First-principles data

compound; case; method; remark; adsorption energy per HF relative to the bare film (negative if favorable) [eV]
free-standing (101) slab of polar orthorhombic (Pca21) Hf0.5Zr0.5O2 with 8 cation layers; polarization along the c axis, alternating Hf/Zr layers, coverage of 1 HF per 37 Å² on each surface; one-shot HSE06 on r²SCAN+rVV10 orbitals and geometries; "not checked against measurements; includes the effect of the field from its faces' net charge; the bare film is only metastable; it may have no barrier to the lower form; only metastable"; -2.804